DFT results

## B5N3Sb2 (space group Imm2)
PBEsol results
remark: doubtful
refractive index at 589 nm: 1.503